PBEsol run on TaN in P6̄m2, no. 187, randomly placed H atoms on N sites, 24% of N sites, equivalent to 11.8 per 100 total lattice sites (remark: many defects may have changed form on relaxing; not fully relaxed) finished: root-mean-square displacement of the atoms from their lattice sites = 0.34 Å, largest principal strain against the perfect crystal at equal volume (in any cell, uncertain by up to 2 points) = 1.9 %
HSE06 run on polar orthorhombic (Pca21) HfO2 with La on 3.12% of the cation sites and Ta on 3.12% of the cation sites, stress-free, one quasi-random Hf30LaTaO64 cell (remark: not checked against measurements) finished: Hill bulk modulus = 210 GPa, Hill shear modulus = 113 GPa
r2SCAN ΔSCF on r2SCAN+rVV10 geometries run on hydroxylated rutile SnO2(110), with 4.7 terminal OH and 4.7 bridging OH per nm², surface O atom (bonded to H and Sn; accepting an H bond from O; level with the surface's top heavy atom; one of 6 alike) (remark: its lab check passed, but had no case like this) finished: core-level O 1s binding energy (from the vacuum level, calibrated to one measured line) = 536.67 eV, core-level O 1s binding-energy shift (relative to the substrate's own line) = 0.67 eV, initial-state part of the O 1s shift (relative to the substrate's own line) = -0.45 eV, final-state (screening) part of the O 1s shift (relative to the substrate's own line) = 1.12 eV
r2SCAN+rVV10 run on free-standing ZrO₂ slab (parent phase: monoclinic P21/c, orientation: (1̄11), cation layers: 5), each face losing 1 O per 44 Å² and gaining 2 F for every O lost (remark: not checked against measurements) finished: spacing between cation layers 1 and 2 (counted from the surface, mean of both faces) = 3.143 Å, spacing between cation layers 2 and 3 (counted from the surface, mean of both faces) = 3.162 Å
CCSD(T)//PBE0-D3(BJ) run on gas-phase reaction WCp2H2 → WCpH2 + Cp (remark: not checked against measurements; a ground state's spin is unsure) finished: bond dissociation enthalpy at 298 K = 551.1 kJ/mol
r2SCAN+rVV10 run on amorphous HfO₂ film surface with an areal OH density of 6.7/nm², reaction O-H* + Hf(NEtMe)4 → O-Hf(NEtMe)3* + HNEtMe (Hf(NEtMe)4 = tetrakis(ethylmethylamido)hafnium) at a full inhibitor layer of acetylacetone (enol) (bound by Hacac + OH* → C5H7O2* + H2O; 3.3 per nm²), less one molecule per cell,, 1.19 nm² supercell (remark: not checked against measurements; one patch of a glass that a learned potential made) finished: transition-state energy (relative to the separated reactants) = 0.58 eV, shift of the transition-state energy by the inhibitor (inhibited less uninhibited surface, each at its best site) = 2.74 eV, reaction energy (from the separated reactants to the adsorbed products) = 0.57 eV, reaction energy (from the separated reactants to the separated products) = 1.03 eV
r2SCAN + T-matrix and Boltzmann transport run on GaInZnO₄ in R3m, no. 160, Si-for-Zn substitution, ordered host, 1×10²⁰ defects per cm³ in charge state +2, excluding free-carrier scattering (remark: this method missed its lab check on dopants that give free carriers; the defect's scattering is probably a little low; the real, disordered material conducts heat much less well) finished: lattice thermal conductivity at 300 K (perpendicular to c) = 19.7 W/(m K), lattice thermal conductivity at 300 K (along c) = 14.3 W/(m K)
ωB97X-D3(BJ) run on gaseous Ru(CO)3(N2)⁻, doublet, anion of: tricarbonyl(dinitrogen)ruthenium finished: zero-point energy = 0.856 eV
rev-vdW-DF2 run on SiHN(C(CH₃)(NCH₃))(CH₃) adsorbed on a cobalt/silicon-terminated CoSi(100) slab (remark: this method missed its lab check) finished: formation energy (against CH4(g), NH3(g), SiH4(g) and H2(g)) = 2.14 eV
transition-state theory on rev-vdW-DF2//r2SCAN+rVV10 run on Cu (111), bare, reaction [C5H7O2]* + Hf(MeCp)2Me(OMe) → Me* + [C5H7O2]Hf(MeCp)2(OMe)* (Hf(MeCp)2Me(OMe) = methoxo(methyl)bis(methylcyclopentadienyl)hafnium) at a full inhibitor layer of acetylacetone (enol) (bound by Hacac → C5H7O2* + ½ H2; 2.7 per nm²), 1.48 nm² slab cell, gas phase at 10 Pa (remark: not checked against measurements; a product has no bond to the surface, and might desorb; from a constrained structure, not a true saddle; the true top may be higher; with estimated vibrations) finished: log10 of the reverse rate constant in s⁻¹ (250 °C) = -6.8
transition-state theory on optB88-vdW//r2SCAN+rVV10 run on Ru (0001), bare, reaction HfCl4 → HfCl3* + Cl* at a full inhibitor layer of trimethylamine (bound by NMe3 → C3H8N* + ½ H2; 3.2 per nm²), less one molecule per cell,, 1.57 nm² slab cell, gas phase at 10 Pa (remark: not checked against measurements; the product can fall back, so it assumes a further step that takes 1 s; with estimated vibrations) finished: log10 of the net rate per site in s⁻¹, ignoring competing reactions (150 °C) = -1.8, log10 of the net rate per site in s⁻¹, ignoring competing reactions (250 °C) = -1.4, log10 of the net rate per site in s⁻¹, ignoring competing reactions (350 °C) = -1.1
r2SCAN+rVV10 run on amorphous SiO2, one H2O molecule, at one cell's bottleneck, centred 1.96 Å from the nearest atom of the undisturbed glass, closest contact O to Si 2.01 Å, at the transition state (remark: a learned potential made the glass; what the saddle joins is unconfirmed; the barrier is only a lower bound for its path) finished: harmonic wavenumber of the guest with the glass held still (highest mode) = 3830 cm-1, harmonic wavenumber of the guest with the glass held still (2nd highest mode) = 3720 cm-1, harmonic wavenumber of the guest with the glass held still (3rd highest mode) = 1580 cm-1, harmonic wavenumber of the guest with the glass held still (4th highest mode) = 770 cm-1, harmonic wavenumber of the guest with the glass held still (5th highest mode) = 550 cm-1, harmonic wavenumber of the guest with the glass held still (6th highest mode) = 360 cm-1
HSE06 on r2SCAN+rVV10 geometries run on brookite TiO2 with 1 Al for Ti and 1 P for Ti in 8 formula units, most stable arrangement identified, cell fully relaxed at 0 GPa (remark: the same calculation in r2SCAN+rVV10 missed its lab check; the brookite cell is partly reconstructed; these methods wrongly put other TiO2 phases below rutile; the brookite cell's phonons weren't tested) finished: energy relative to the rutile phase = -62.2 meV per formula unit
DD-PBE0 on HSE06 geometries run on α-Al₂O₃ in R3̄c, no. 167, vacancy–F defect pair (V_O–F_O), charge 0, spin 1/2, about C1 symmetry, nucleus: F with 3 Al at 1.77 to 2.07 Å, part of the defect, 2.53 Å from the atom with the most spin finished: isotropic ¹⁹F hyperfine coupling a = 1151 MHz, axial ¹⁹F hyperfine coupling b (A∥ = a + 2b) = 77.5 MHz, net spin on the atom (in its Voronoi cell) = 0.087 electrons
r2SCAN+SOC run on ScAuSi in P-6m2, r2SCAN structure finished: ballistic conductance per area (across the (0001) plane) = 0.0626 ×10¹⁵ S/m², ballistic conductance per area (across the (10-10) plane) = 0.0670 ×10¹⁵ S/m², ballistic conductance per area (across the (11-20) plane) = 0.0671 ×10¹⁵ S/m², ballistic conductance per area (across the (10-11) plane) = 0.0697 ×10¹⁵ S/m²
HSE06-D3(BJ)//r2SCAN+rVV10 run on amorphous Si3N4 with 4.3 NH2 and 4.3 NH per nm², reaction [C2H3O2]* + Hf(OtBu)4 → OtBu* + [C2H3O2]Hf(OtBu)3 (Hf(OtBu)4 = tetrakis(tert-butoxo)hafnium) at a full inhibitor layer of acetic acid (bound by AcOH + NH2* → C2H3O2* + NH3; 4.3 per nm²), less one molecule per cell,, 1.16 nm² cell (remark: not checked against measurements; an unconfirmed saddle; crowded by its periodic images; its edge-sharing tetrahedra may be unusually reactive; one patch of a glass that a learned potential made; the slab has a lower form) finished: activation barrier (from the adsorbed state) = 3.43 eV
ωB97X-D3(BJ) run on gaseous SiHEt3⁺, doublet, cation of: triethylsilane finished: largest C-Si-H angle = 115 degrees
r2SCAN+rVV10 run on Co_6/NiAl(110) (clean surface), most favorable stacked or standing-up configuration finished: shortest Co-Co distance within the cluster = 2.26 Å, shortest distance to a surface Ni atom = 2.33 Å, net Bader charge on the cluster = -1.21 e, net Hirshfeld spin moment on the cluster = 12.1 μB, adhesion energy against the free cluster frozen in this shape (positive if bound) = 11.19 eV
optB88-vdW//r2SCAN+rVV10 run on bare TiSi₂ (C54) (001), reaction RuO4 → Ru* + O* + O* + O* + O* (in which further bonds part too), 1.57 nm² supercell (remark: r2SCAN+rVV10 missed its lab check on barriers; a higher saddle may lie on the way; a lower path may exist; other bonds change too; the slab has a lower form) finished: transition-state energy (relative to the separated reactants) = -10.23 eV, largest barrier from a minimum on the path itself = 0.06 eV
r2SCAN run on Hf₀.₅Zr₀.₅O₂:Y (Pca2₁, 6.25% cation-site substitution, 1.56% of O sites vacant for charge balance), film orientation (111), biaxial strain -3%, alloy model: one Hf₁₅Zr₁₅Y₂O₆₃ SQS, domain state: single, tensor axes: 1 = long axis, 3 = P direction from the fluorite reference (remark: not checked against measurements) finished: piezoelectric constant d33,f of a clamped film (along its normal) = -5.26 pm/V
scalar-relativistic CCSD(T) run on an isolated pair of neutral Sr and Os atoms, lowest electronic state found, head-on collision, by centre-of-mass energy (remark: not checked against measurements; lacks spin-orbit coupling, which matters here) finished: distance of closest approach (at 1 eV) = 1.980 Å, distance of closest approach (at 3 eV) = 1.845 Å, distance of closest approach (at 10 eV) = 1.635 Å, distance of closest approach (at 30 eV) = 1.423 Å, distance of closest approach (at 100 eV) = 1.172 Å
HSE06-D3(BJ)//r2SCAN+rVV10 run on clean Si(001)-(2×1) capped with a single atomic layer of Sb, neutral As atom on Si's site, 2.36 nm² surface cell (remark: r2SCAN+rVV10 missed its lab check; its electronic state is in doubt) finished: segregation energy from the ninth atomic layer to the second atomic layer (negative if favourable) = -0.04 eV, segregation energy from the ninth atomic layer to the third atomic layer (between the dimer rows) (negative if favourable) = 0.14 eV, segregation energy from the ninth atomic layer to the fourth atomic layer (between the dimer rows) (negative if favourable) = 0.09 eV, segregation energy from the ninth atomic layer to the fourth atomic layer (under a dimer row) (negative if favourable) = 0.00 eV, segregation energy from the ninth atomic layer to the sixth atomic layer (negative if favourable) = -0.01 eV
transition-state theory on r2SCAN+rVV10 run on amorphous-phase GeO₂, reaction Ge-O + H2O → Ge-OH + H-O of one molecule with one Ge-O bond, one bond chosen as representative, 1.76 Å long, coordination 4 O at the attacked Ge and 2 Ge at the leaving O, angle at that O 126° (remark: not checked against measurements; a learned potential made the glass; other bonds change too; the highest of 2 saddles; no tunnelling or back reaction) finished: log10 of the rate per bond in s⁻¹ (in equilibrium with the gas at 1 bar, 400 °C) = -0.5, log10 of the rate per bond in s⁻¹ (in equilibrium with the gas at 1 bar, 900 °C) = 1.9
PBEsol on HSE06 geometries run on Si, Zn–Zn defect pair (Zn_Si–Zn_Si), charge +1, spin 1/2, about C2h symmetry, nucleus: Zn with 3 Si at 2.37 to 2.41 Å and 1 Zn at 2.77 Å, part of the defect, 2.37 Å from the atom with the most spin, mean of 2 alike (remark: probably depends on the cell's size; sensitive to the k-mesh) finished: quadrupole coupling eQVzz/h of ⁶⁷Zn = 46.3 MHz, net spin on the atom (in its Voronoi cell) = 0.045 electrons
r2SCAN run on amorphous InGaZnO_x (In/Ga/Zn molar ratio 5/1/3), O atom (bonded to 1 In, 1 Ga and 1 Zn; to 2 In, 1 Ga and 1 Zn without the defect; 3.17 Å from the defect) at interstitial H (charge -1; as a hydroxyl; nearest metals Ga at 2.4 Å, Ga at 2.6 Å, Zn at 2.6 Å, In at 2.7 Å and In at 2.8 Å) (remark: such values missed their lab check; a learned potential made the glass; it may ionize in a larger cell; metals trap two of the electrons, and in HSE06 such forms are almost never as stable as charge +1; includes a lasting rearrangement of the glass) finished: quadrupole coupling C_Q of ¹⁷O = 5.52 MHz, field-gradient asymmetry η = 0.55
DD-r2SCAN run on rutile (TiO₂), Ag-for-Ti substitution, spin-polarized, total moment 0 μB at charge state -1 and 1 μB at charge state -2, not the lowest-energy structure but a metastable one at charge state -2 (remark: the spin is unsure; a lower electronic state was found; depends on the cell's size; the host also self-traps holes; such barriers missed their lab check, and real ones can be far lower) finished: classical capture barrier from the configuration-coordinate curves (hole capture at charge -2) = 0.03 eV, Marcus capture barrier (hole capture at charge -2) = 0.01 eV
rev-vdW-DF2//r2SCAN+rVV10 run on Si(001)-2×1 with H background coverage around the reaction site and one Sn atom just beneath that site, reaction Ge2H6(g) → GeH3* + GeH3* (dissociative adsorption) at the two atoms of one dimer (bare Si and bare Si), 2.36 nm² surface cell (remark: not checked against measurements) finished: adsorption energy before reaction (negative if bound) = -0.52 eV, reaction energy (from the separated reactants to the product) = -2.40 eV
ωB97M-V//ωB97X-D3(BJ) run on gas-phase dissociation phenol → C6H5O (SMILES Oc1[c]cccc1) + H (remark: not checked against measurements) finished: bond dissociation energy at 0 K = 4.83 eV
r2SCAN run on H/Si₀.₅Ge₀.₅(100)-(2×1) (1 H per dimer atom) + HF (2.4 nm⁻²), recoil ejection of SiF3 from the surface, whole SiF₃ group kicked along the outward surface normal, 1 Si–Ge bond to the surface, group's Si atom 1.01 Å below the topmost atom, 1.22 nm² cell, 0 K (remark: Bader's method divides the host's own bonds unreliably) finished: Bader charge of the kicked Si (before the kick) = 2.46 e, mean Bader charge of the Ge bonded to it (before the kick) = -0.18 e
r2SCAN run on B-Ta₂O₅, Na-for-Ta substitution (remark: this charge state isn't settled) finished: distance from the Na atom to its nearest neighbour, O (charge -4) = 2.12 Å, displacement of the Na atom from the lattice site (charge -4) = 0.08 Å
r2SCAN+rVV10 run on Pca2_1 Hf₀.₅Zr₀.₅O₂:(Al,Si) with 12.5% Al and 6.25% Si on the cation sublattice and 3.12% charge-compensating V_O on the O sublattice, fully relaxed, single Hf₁₃Zr₁₃Al₄Si₂O₆₂ SQS (remark: not checked against measurements; the polar phase is strongly distorted) finished: mean optical permittivity = 4.58
scalar-relativistic r2SCAN run on isolated Mg⁰–Cs⁰ atom pair, lowest-lying state found, unrestricted orbitals finished: net number of unpaired spins (1.3 Å apart) = 1, net number of unpaired spins (1.4 Å apart) = 1, net number of unpaired spins (1.5 Å apart) = 1, net number of unpaired spins (1.6 Å apart) = 1, net number of unpaired spins (1.8 Å apart) = 1, net number of unpaired spins (2 Å apart) = 1